{"compound": "PbGeCSi", "space_group": "R3m", "system": "neutral silicon vacancy defect (VSi), 28-atom cell, chemical potentials of the pure elements", "method": "DFT-PBE", "formation energy [eV]": 0.90}
{"compound": "Ni7Ag", "space_group": "Fm-3m", "system": "neutral Ag-on-Ni antisite (next to 2 Ag and 10 Ni), 32-atom cell, Ni-rich", "method": "DFT-PBEsol", "formation energy [eV]": -0.44}
{"compound": "VO2(R)", "system": "neutral vanadium vacancy defect (Va_V), V-rich environment, 24 atoms per supercell", "method": "DFT-PBEsol", "formation energy [eV]": 4.75}
{"compound": "SiO2", "space_group": "P1", "system": "neutral interstitial hydrogen (H_i), Si-rich environment, 24 atoms per supercell", "method": "MACE-MPA-0 (machine-learned potential)", "formation energy [eV]": 2.17}
{"compound": "ordered Mg0.5Zn0.5F2", "space_group": "Cmmm", "system": "neutral fluorine vacancy defect (VF) (next to 2 Mg and 1 Zn), in-plane biaxial strain of -2%, (001)-oriented ({001} in the tetragonal setting), supercell size 24 atoms, elemental reference states", "method": "PBE+D3", "remark": "doubtful: a missing or small moment may come from starting with too little spin, or none", "formation energy [eV]": 6.43}
{"compound": "WMoS2Te2", "space_group": "P-6m2", "system": "neutral tungsten-on-tellurium antisite (WTe), 24-atom cell, chemical potentials of the pure elements", "method": "MACE-MPA-0 (machine-learned potential)", "remark": "doubtful: it includes the strain energy of another functional's geometry", "formation energy [eV]": 3.88}
{"compound": "Y3Sc2AlN6", "space_group": "P3m1", "system": "neutral scandium-on-yttrium antisite (ScY) (site 2 of 3), 36-atom cell, chemical potentials of the pure elements", "method": "MACE-MPA-0 (machine-learned potential)", "formation energy [eV]": -0.54}
{"compound": "Ga3BAs4", "space_group": "P-43m", "system": "neutral boron self-interstitial (B_i), 32-atom cell, chemical potentials of the pure elements", "method": "DFT-PBE", "formation energy [eV]": 2.44}
{"compound": "ordered Si0.5Ge0.25Sn0.25", "space_group": "P3m1", "system": "neutral silicon vacancy defect (VSi) (next to 1 Ge and 3 Sn), 36-atom cell, chemical potentials of the pure elements", "method": "DFT-PBE", "formation energy [eV]": 1.08}
{"compound": "MgGaAlO4", "space_group": "Imma", "system": "neutral magnesium vacancy defect (VMg), 28-atom cell, chemical potentials of the pure elements", "method": "PBE+D3(BJ)", "remark": "doubtful: it includes the strain energy of another functional's geometry", "formation energy [eV]": 9.09}
{"compound": "wurtzite GaN", "space_group": "P63mc", "system": "neutral N vacancy, 36-atom cell, Ga-rich", "method": "DFT-PBE", "formation energy [eV]": 2.65}
{"compound": "PdAuSn8", "space_group": "C2", "system": "neutral interstitial hydrogen (H_i), 30-atom cell, chemical potentials of the pure elements", "method": "SevenNet-0 (machine-learned potential)", "formation energy [eV]": 0.53}
{"compound": "WMoTe4", "space_group": "P-6m2", "system": "neutral W vacancy, 24-atom cell, from the pure elements", "method": "rev-vdW-DF2", "remark": "doubtful", "formation energy [eV]": 2.30}
{"compound": "InAlNSb", "space_group": "P3m1", "system": "neutral aluminum-on-antimony antisite (AlSb), 36-atom cell, chemical potentials of the pure elements", "method": "DFT-PBE", "remark": "doubtful: it includes the strain energy of another functional's geometry", "formation energy [eV]": 0.62}
{"compound": "Ga2AlSb3", "space_group": "Pm", "system": "neutral antimony vacancy defect (VSb) (site 4 of 6), 24-atom cell, chemical potentials of the pure elements", "method": "PET-MAD-S 1.6 (machine-learned potential)", "formation energy [eV]": 3.39}
{"compound": "Pb2TiSnO6", "space_group": "Amm2", "system": "neutral tin-on-lead antisite (SnPb), 30-atom cell, chemical potentials of the pure elements", "method": "DFT-PBE", "formation energy [eV]": 0.13}